{"compound": "α-cristobalite SiO2(101) with 4.9 single silanols per nm²", "system": "Sb atom (in C8H23OSb2Si2; bonded to O and Sb, and to O of the surface) of the adsorbed product of the step O-Sb(OEt)2* + Sb(SiMe3)3 → O-Sb(OEt)(Sb(SiMe3)2)* + SiMe3(OEt) (earlier: Sb(OEt)3 binds at O-H and loses OEt as EtOH), coverage 0.61 per nm²", "method": "r2SCAN on r2SCAN+rVV10 geometries", "remark": "the product may have lower forms; less sure, as electrons probably drifted into a level that the hole pulls down", "QTAIM charge of Sb in the presence of the core hole, including the hole's charge [e]": 1.49, "Bader electron gain ΔN of the adsorbate in response to core ionization (overestimates the transferred charge)": 0.19}
{"compound": "copper", "space_group": "Fm-3m", "system": "Sb diffusion by exchange with a vacancy, substitutional on the Cu site, paired with V_Cu", "method": "r2SCAN meta-GGA", "Q_Bader(Sb), lowest-energy state [e]": 0.12, "μ(Sb) in the lowest-energy state [μB]": 0, "relaxation volume Ω_rel of the lowest-energy state [Å^3]": 7.1, "shortest Sb-Cu distance in the lowest-energy state [Å]": 2.56}
{"compound": "an extra Sb atom in amorphous Ta50Si20N30", "system": "relaxed from the largest voids, mean over sites", "method": "r2SCAN meta-GGA", "remark": "a learned potential made the glass", "Q_B(Sb) at the TS of the lowest-E_a hop [e]": -0.55, "V_B(Sb) at the TS of the lowest-E_a hop [Å^3]": 25.0, "magnetic moment of Sb at the saddle point of the lowest-barrier hop [μB]": 0, "distance from Sb to its nearest atom at the easiest hop's saddle [Å]": 2.64}
{"compound": "titanium disilicide", "space_group": "Fddd", "system": "interstitial Sb (Sb_i) diffusion, lattice parameters a < b < c", "method": "r2SCAN meta-GGA", "Q_Bader(Sb), lowest-energy state [e]": -0.55, "μ(Sb) in the lowest-energy state [μB]": 0, "relaxation volume Ω_rel of the lowest-energy state [Å^3]": 26.9, "shortest Sb-Ti distance in the lowest-energy state [Å]": 2.65, "shortest Sb-Si distance in the lowest-energy state [Å]": 2.67}